compound & symmetry & system & functional & remark & result \\
\hline
hydroxylated α-quartz SiO2(0001) (9.7 geminal OH/nm²) & - & F atom (bonded to Si; one of 2 alike) of intact adsorbed SiF2, θ = 0.70 nm⁻² & HSE06 ΔSCF on r²SCAN+rVV10 geometries & not checked against measurements & core-level F 1s binding-energy shift (relative to F bonded to Si in gaseous SiF2) -1.92 eV \\
wurtzite aluminium nitride & - & oxygen interstitial, spin state with total moment 1 μB for defect charge -1 and 0 μB for defect charge -2, metastable form of the defect at charge -2 & hybrid DFT (HSE06) & one charge is never the lowest (negative U); one vibration describes it poorly; such values missed their lab check & Huang Rhys factor (charge -1, from the geometry of charge -2) 34; effective phonon energy (charge -1, along the -1/-2 configuration coordinate) 42 meV; Huang Rhys factor (charge -2, from the geometry of charge -1) 37; effective phonon energy (charge -2, along the -1/-2 configuration coordinate) 45 meV; emission width at 0 K (hole capture at charge -2) 0.49 eV \\
hydroxylated rutile SnO2(110) with 4.7 terminal OH and 4.7 μ-OH per nm² & - & reaction O-Sn(NMe2)3* + O3 → O-Sn(NMe2)2(NMeCH2-OOOH)* (oxidant's insertion; following O-H* + Sn(NMe2)4 → O-Sn(NMe2)3* + HNMe2; the grafted Sn is bonded to one O and one OH of the surface), 1.29 nm² simulation cell & HSE06-D3(BJ)//r²SCAN+rVV10 & not checked against measurements; an electron probably moves on adsorption; sensitive to the slab's thickness; the starting surface has a lower form; the surface has already gained unpaired spins & adsorption energy before reaction (negative if bound) -0.67 eV \\
amorphous InGaZnO_x (In/Ga/Zn molar ratio 2/1/1) & - & O atom (bonded to 1 In, 1 Ga and 2 Zn; to 1 In, 1 Ga and 1 Zn without the defect; 2.65 Å from the defect) at an O vacancy with one H 2.2 Å away (charge -1; as H on metal; the missing O was bonded to 1 In and 2 Ga; the metals nearest to the vacant site are Ga at 1.0 Å, Ga at 1.8 Å, In at 2.7 Å, In at 3.0 Å and Zn at 3.4 Å) & HSE06 on r²SCAN geometries & such values missed their lab check; a learned potential made the glass; metals trap two of the electrons, and in HSE06 such forms are almost never as stable as charge +1 & quadrupole coupling C_Q of ¹⁷O 2.75 MHz \\
thermal ALD of WSi2 on Si-terminated tetragonal WSi2(112) using W(C6H6)2, SiH4 and H2 in sequence & - & doses: 10 Pa for 2 s then 100 Pa for 10 s then 100 Pa for 10 s, with 5 s purges & a mean-field microkinetic model on RPBE//rev-vdW-DF2 (worse than guessing on published processes) & this model missed its lab check; the model has no sink for the precursor's carbon, so any that stays limits growth; saturation is unsure, as dense layers rebuild the surface; no growth of WSi2; that may be false, as this functional puts deposition too far uphill & net Si growth per cycle (300 °C) 0.00 atoms/nm² \\
Hf–O bond cleavage in Hf(OH)3-OHf(OH)3 (a cluster model of HfO2) by HF together with H3O⁺ in aqueous solution & - & reactants plus 3 explicit H2O, preformed etchant complex conc. 1 M, incoming group attaches to the metal first & ωB97M-V/SMD//B3LYP-D4 & this method missed its lab check; includes the metal's uptake of water; the metal may hold too few waters; forms with a further bridge, which can be much lower, were left out & Gibbs energy of the second transition state relative to the separated reactants (Hf-O breaks, 25 °C) -154.5 kJ/mol \\
Ga3AlP4 & P-43m & nitrogen interstitial, ordered phase of the alloy, optimal growth conditions for incorporation, N chemical potential -1.76 eV relative to its elemental reference & r²SCAN with HSE06 band edges & a lower state may be missing; not checked against measurements & formation energy with Fermi level at valence band top (charge +2) 3.48 eV; formation energy with Fermi level at valence band top (charge +1) 3.52 eV; formation energy with Fermi level at valence band top (charge 0) 3.83 eV; formation energy with Fermi level at valence band top (charge -1) 5.11 eV; formation energy with Fermi level in mid gap 3.83 eV \\
Si on Hf's site near the interface of Hf0.5Zr0.5O2/SiO2 on Si(001) & - & 0.8 Å into the amorphous SiO2 from interface 2, the first interface of SiO2 with Hf0.5Zr0.5O2, at a site bonded to 5 O, Fermi level at the VBM of Si, against Si and hcp Hf & HISS & one site in one model; includes a wider rearrangement of the stack; not converged with the cell's size; a hybrid's energy for a metal is a doubtful reference; not checked against measurements & formation energy (charge 0) 2.61 eV \\
Si–C bond cleavage in the SiC or SiCO cluster model SiF3-CH2CH2SiH3 by HF2⁻ in aqueous solution & - & 3 additional explicit H₂O, etchant at 1 mol L⁻¹, associative reaction path & LC-ωPBE-D3(BJ)/SMD//B3LYP-D4 & this method missed its lab check & Gibbs energy of the reactant complex relative to the separated reactants (25 °C) 36.9 kJ/mol; Gibbs energy of the first transition state relative to the separated reactants (Si-F forms, 25 °C) 37.9 kJ/mol; Gibbs energy of the first intermediate relative to the separated reactants (adduct, 25 °C) 8.6 kJ/mol; Gibbs energy of the second transition state relative to the separated reactants (Si-F forms and H transfer, 25 °C) 44.2 kJ/mol; Gibbs energy of the second intermediate relative to the separated reactants (adduct, 25 °C) 37.3 kJ/mol; Gibbs energy of the third transition state relative to the separated reactants (Si-C breaks and H transfer, 25 °C) 116.1 kJ/mol \\
a-ZrO2-coated a-Al2O3 & - & Zr atom (bonded to 5 O at 2.05 to 2.14 Å; 2.5 Å from the defect's centre; 0.9 Å into the amorphous ZrO2 from the interface) at an O vacancy (charge -1; spin moment 1 μB; 1.9 Å into the amorphous ZrO2 from the interface) in a stack & PBEsol ΔSCF on HSE06 geometries & atoms' shifts narrowly missed their lab check; one small model of the interface; includes a move of the unpaired electrons, which photoemission may not show & final-state (screening) part of the Zr 3d shift (relative to the mean line inside the amorphous ZrO2 without the defect) -0.70 eV \\
(110) surface of NiF2 & - & reaction Ni(PMe3)* + PMe3(g) → Ni(PMe3)2* at a top Ni atom (originally bonded to 5 F), in-plane supercell area: 1.20 nm2 & r²SCAN+rVV10 & not checked against measurements & reaction energy of the ligand's uptake 0.12 eV \\
β-Si3N4(10-10) with surface densities of 4.5 nm⁻² for NH2 and 4.5 nm⁻² for NH & - & band of the symmetric C-H stretch of CH3 bonded to Si (3 modes per cell) at the reacting site after the step N-H* + SiMe3(NMe2) → N-SiMe3* + HNMe2, slab model with a cell area of 1.3 nm² & HSE06-D3(BJ) & such values missed their lab check in r2SCAN+rVV10; the product may have lower forms & harmonic wavenumber (intensity-weighted mean) 3033 cm-1 \\
H2 on Ru(0001) with 5.9 preadsorbed CO per nm² & - & periodic surface cell of 1.02 square nanometres & r²SCAN+rVV10//rev-vdW-DF2 & the same calculation in rev-vdW-DF2 missed its lab check on clean surfaces; it may split as it lands & change in adsorption energy from the clean surface (positive if weaker) 0.06 eV \\
a single Zn adatom on Ir(111) & - & - & DFT-PBEsol & the same calculation in r2SCAN+rVV10 missed its lab check on barriers & hopping diffusion barrier in the easiest direction 0.137 eV \\
zinc-blende SiGe & - & manganese interstitial, an ordered alloy, charge 0, spin 3/2, about C3v symmetry, nucleus: Si with 4 Ge at 2.39 to 2.48 Å and 1 Mn at 2.45 Å, 2.45 Å from the atom with the most spin, mean of 3 alike & DD-PBE0 on HSE06 geometries & the ground state is unsure; the isotropic part lacks core polarization & isotropic ²⁹Si hyperfine coupling a 20.4 MHz; axial ²⁹Si hyperfine coupling b (A∥ = a + 2b) 1.59 MHz \\
TiSi (titanium monosilicide) & Pnma & migration of the chromium interstitial, axes b < c < a & PBEsol on r²SCAN geometries & not checked against measurements & migration barrier (along [010]) 0.78 eV; migration barrier (in all three dimensions) 1.20 eV; solution energy at the highest saddle (against bulk Cr) 4.69 eV \\
amorphous indium-zinc oxide (2:1 In:Zn) & - & O atom (bonded to 2 In and 2 Zn; 3.08 Å from the defect) at an O vacancy (charge 0; the missing O was bonded to 3 In; nearest metals In at 1.6 Å, In at 2.0 Å, In at 2.1 Å, Zn at 3.6 Å and Zn at 3.6 Å) & HSE06 on r²SCAN geometries & such values missed their lab check; a learned potential made the glass & quadrupole coupling C_Q of ¹⁷O -3.95 MHz \\
amorphous Ga-Zn oxide (Ga:Zn = 1:2) & - & O atom (bonded to 1 Ga and 2 Zn; 3.74 Å from the defect) at an O vacancy holding two H (charge +2; as one H on metal and a hydroxyl; the missing O was bonded to 1 Ga and 3 Zn; nearest metals Ga at 1.7 Å, Zn at 2.1 Å, Zn at 2.3 Å, Zn at 2.9 Å and Ga at 3.4 Å) & HSE06 on r²SCAN geometries & such values missed their lab check; a learned potential made the glass & quadrupole coupling C_Q of ¹⁷O 4.71 MHz \\
CHOH adsorbed on the Rh(111) surface precovered with 9.9 × 10^14 F atoms/cm² & - & periodic surface cell of 1.01 square nanometres & optB88-vdW//rev-vdW-DF2 & the same calculation in rev-vdW-DF2 missed its lab check on clean surfaces & formation energy (against CH4(g), H2O(g) and H2(g)) 0.63 eV; change in adsorption energy from the clean surface (positive if weaker) -0.58 eV \\
antipolar o-HfO2 (Pbca) with 3.12% of cation sites occupied by Sr and 3.12% by Mo & - & stress-free, Hf30SrMoO64 SQS supercell, one configuration & DFT (LDA) & not checked against measurements & energy relative to the polar Pca21 phase -20.9 meV per formula unit \\
defect complex of W_Ga and F near the interface of amorphous HfO2 on amorphous InGaZnO4 & - & distance from interface 1 into the amorphous InGaZnO4: 1.4 Å & HISS & one site in one model; the glass itself may hold the carrier; includes a wider rearrangement of the stack; not checked against measurements & transition level above valence band of amorphous InGaZnO4 (+2/+1) 3.51 eV \\
amorphous InGaZnO_x (In/Ga/Zn molar ratio 3/2/1) & - & In atom (with a share of the trapped electrons; neighbours O at 2.15, 2.23, 2.24, 2.26 and 2.61 Å; nearest metal In at 3.12 Å; 4.34 Å from the defect) at interstitial H (charge -1; as a hydroxyl; nearest metals Ga at 2.5 Å, In at 2.6 Å, Zn at 2.6 Å, Zn at 3.0 Å and In at 3.1 Å) & DFT (r2SCAN) & such values missed their lab check, which had only other elements; a learned potential made the glass; it may ionize in a larger cell; metals trap two of the electrons, and in HSE06 such forms are almost never as stable as charge +1; includes a lasting rearrangement of the glass & quadrupole coupling C_Q of ¹¹⁵In 231 MHz; field-gradient asymmetry η 0.63 \\
wet hydrolysis step breaking the Si–C bond of SiF3–CH2Cl, a low-k film cluster model with or without prior plasma exposure & - & +3 explicit H2O, pure H2O, associative & LC-ωPBE-D3(BJ)/SMD//B3LYP-D4 & this method missed its lab check; in ωB97M-V/SMD it lies below a neighboring minimum, so is no barrier from that side & Gibbs energy of the second transition state relative to the separated reactants (H transfer, 25 °C) 9.4 kJ/mol \\
GeS2 (amorphous) & - & reaction S-S + H2 → S-H + H-S of one molecule with one S-S bond, at one 2.06 Å bond picked for a low transition state, for a low product and as typical, with the attacked S bonded to 1 S and 1 Ge, and the leaving S to 1 S and 1 Ge at an angle of 101° to the bond & PBE0-D3(BJ) on r²SCAN+rVV10 geometries & a learned potential made the glass & calculated gap of the cell at Γ (before the molecule comes) 2.72 eV; calculated gap of the cell at Γ (with the molecule beside it, before it reacts) 2.72 eV; calculated gap of the cell at Γ (at the transition state) 2.53 eV; calculated gap of the cell at Γ (in the product) 2.69 eV \\
c-elemental silicon & - & sulfur at a substitutional site adjacent to tin at a substitutional site, charge +1, spin 1/2, about C3v symmetry, nucleus: Sn with 3 Si at 2.53 Å and 1 S at 2.65 Å, part of the defect, 4.03 Å from the atom with the most spin & r²SCAN on HSE06 geometries & probably depends on the cell's size & net spin on the atom (in its Voronoi cell) 0.059 electrons \\
gaseous Te(OiPr)2⁻ & - & doublet, anion of: diisopropoxotellurium & ωB97X-D3(BJ) & - & Hirshfeld charge on the Te atom -0.03 e; Hirshfeld charge on each isopropoxo ligand -0.48 e; Hirshfeld spin population on the Te atom 0.76; Hirshfeld spin population on each isopropoxo ligand 0.12 \\
hexagonal gallium mononitride & - & substitutional indium on the gallium site adjacent to substitutional lithium on the gallium site, charge -2, atom: In with 4 N at 2.06 to 2.14 Å, part of the defect & r²SCAN ΔSCF & such values missed their lab check, which had only other elements & core-level In 3d binding-energy shift (relative to In on Ga's site at charge 0) -0.93 eV; initial-state part of the In 3d shift (relative to In on Ga's site at charge 0) -0.93 eV; final-state (screening) part of the In 3d shift (relative to In on Ga's site at charge 0) 0.00 eV \\
the reactant complex of the gas-phase protolysis RhCl3 + PH3 → Rh(PH2)Cl2 + HCl & - & singlet & r²SCAN-D4//ωB97X-D3(BJ) & not checked against measurements; a ground state's spin is unsure & enthalpy at 298 K relative to the separated reactants -188.9 kJ/mol \\
bimolecular gas-phase insertion step SiHCl + MoCl4 → Mo(SiHCl2)Cl3 & - & - & ωB97X-D3(BJ) & - & Mo-Cl distance (broken bond, in the product) 3.65 Å; Mo-Cl Mayer bond order (broken bond, in the product) 0.05; Mo-Si distance (new bond in the product) 2.44 Å; Mo-Si Mayer bond order (new bond in the product) 1.02; Si-Cl distance (new bond in the product) 2.05 Å; Si-Cl Mayer bond order (new bond in the product) 1.16 \\
cubic diamond (carbon) & - & boron at a substitutional site adjacent to magnesium at a substitutional site, charge +1, spin 1, about C3v symmetry, nucleus: C with 4 C at 1.53 to 1.54 Å, 3.74 Å from the atom with the most spin, mean of 6 alike & hybrid DFT (HSE06) & - & principal ¹³C hyperfine value (smallest in size) 1.47 MHz; principal ¹³C hyperfine value (middle in size) 1.60 MHz; principal ¹³C hyperfine value (largest in size) 3.78 MHz; core-polarization part of the isotropic ¹³C hyperfine coupling -0.59 MHz \\
amorphous Hf0.5Zr0.5O2 on amorphous SiO2 & - & O atom (bonded to 2 Si at 1.70 to 1.73 Å and 1 Zr at 2.27 Å; 3.7 Å from the defect's centre; 0.1 Å into the amorphous Hf0.5Zr0.5O2 from the interface) at an O vacancy (charge +2; 3.1 Å into the amorphous SiO2 from the interface) in a stack & HSE06 ΔSCF & atoms' shifts narrowly missed their lab check; one small model of the interface; includes a wider rearrangement of the stack & core-level O 1s binding-energy shift (relative to the same atom without the defect) 1.78 eV \\
a single Ti adatom at an A step (with a square microfacet) of Zr(0001) & - & - & transition-state theory on RPBE with PBEsol's prefactor & the same calculation in r2SCAN+rVV10 missed its lab check on barriers; functionals disagree on its spin; the slab's magnetism may be an artefact & rate per path of descending the step by a hop (25 °C) 470 s⁻¹; rate per path of descending the step by a hop (100 °C) 34000 s⁻¹; rate per path of descending the step by a hop (250 °C) 4.5e+06 s⁻¹; rate per path of descending the step by a hop (400 °C) 6.7e+07 s⁻¹ \\